a free-standing (110) film of 5 cation layers cut from polar orthorhombic (Pca21) HfO2, polar axis c, bare | r2SCAN+rVV10 (remark: not checked against measurements) | surface energy (mean of both faces): 2.18 J/m² | energy relative to the bulk monoclinic (P21/c) phase: 1037.3 meV per cation | energy of the crystal that it was cut from relative to the bulk monoclinic (P21/c) phase: 44.8 meV per cation | magnitude of the difference between its faces' vacuum levels: 0.10 eV
a free-standing (001) film of 12 cation layers cut from polar orthorhombic (Pca21) ZrO2, polar axis c, with 2 H2O taken up on each face and 1 × (H⁺ taken off on the positive face and H⁺ added on the negative face) per 27 Å² cell | LDA on r2SCAN+rVV10 geometries (remark: not checked against measurements) | surface energy (mean of both faces, relative to the crystal and free H2O at 0 K): -0.60 J/m² | energy relative to the bulk monoclinic (P21/c) phase and free H2O at 0 K: -43.1 meV per cation | energy of the crystal that it was cut from relative to the bulk monoclinic (P21/c) phase: 40.1 meV per cation
substrate-free Hf0.5Zr0.5O2 film 6 cation layers thick, cut parallel to the (010) plane of the monoclinic P21/c crystal, Hf and Zr in alternate planes, with 2 × (O added as a peroxide) on each face per 27 Å² cell | one-shot HSE06 on r2SCAN+rVV10 orbitals and geometries (remark: not checked against measurements) | surface energy (mean of both faces, relative to the crystal and free O2 at 0 K): 1.64 J/m² | energy relative to the bulk monoclinic (P21/c) phase and free O2 at 0 K: 453.4 meV per cation | energy change from the bare film (per O added as a peroxide, taking up O2, negative if favorable): 0.236 eV | change in ionisation energy from the bare film (from the bulk band edge, mean of both faces): 0.02 eV